According to HSE, cubic Mo3ReO12 (Im-3m) (remark: doubtful: it includes the strain energy of another functional's geometry) has an E_f of -1.70 eV/atom.